When Sr4As2O (No. 139) is calculated with GGA-PBE (remark: doubtful: it includes the strain energy of another functional's geometry), the E_f is -1.6 eV/atom.

When Cd substituting for Al (next to 2 Cu and 5 Pt) in Pt3CuAl4 (R3) (6.25% Cd) is calculated with GGA-PBE, the D(E) averaged from about 0.4 eV below to about 0.4 eV above EF is 0.181 states/eV per atom.

When a neutral carbon interstitial in SiC (No. 44) (-3% biaxial strain in the (110) plane, 32-atom supercell) is calculated with GGA-PBEsol, the maximum host-atom displacement is 0.648 Å.

We ran PBE+D4 on a nanosheet of GaS (No. 166) (1L nanosheet) and found that its hole conductivity effective mass (directional harmonic mean) is 3.679 m0.

When a neutral hydrogen vacancy defect in rocksalt RbH (in the hydrogen-rich limit, using a cell of 32 atoms) is calculated with GGA-PBEsol, the energy of formation is 0.9 eV.

We ran GGA-PBE on manganese at the vanadium position in NbV2WSi8 (No. 47) (1-in-4 replacement) and found that its cell parameter a is 3.186 Å, its b lattice parameter is 6.403 Å, its cell parameter along the c axis is 7.868 Å, its average distance from the dopant site to its 10 nearest neighbors is 2.565 Å and its relative change in volume per atom is -1.231 %.

When titanium at the antimony position (site 2 of 3) in BiSb3Te6 (No. 8) (1-in-9 replacement) is calculated with r²SCAN (remark: doubtful: it includes the strain energy of another functional's geometry), the substitutional energy is -1.5 eV.

When zinc at the indium position (site 2 of 2) in Zr3Ag3In2 (No. 25) (1-in-8 replacement) is calculated with GGA-PBEsol, the substitutional energy is 0.4 eV.

When a nanosheet of Mo3Se5Te (No. 8) (2 ML) is calculated with HSE06@PBE, the computed direct gap Eg,dir is 1.657 eV.

When a (110)-oriented surface of L21 MgNi2Sn (8.7 Å thick film) is calculated with revPBE, the D(E) averaged from about 0.2 eV below to about 0.2 eV above EF is 0.583 states/eV per atom.

When a neutral W vacancy (next to 5 S and 1 Se) in a sheet of W3S5Se (27-atom cell) is calculated with HSE, the computed widest DOS gap near the Fermi level EF is 0.961 eV and the computed HOMO-LUMO gap is 0.535 eV.

We ran MACE-MPA-0 (machine-learned potential) on indium at the aluminum position (next to 1 As and 3 P) in Al2PAs (No. 160) (1-in-14 replacement) and found that its substitutional energy is 0.7 eV.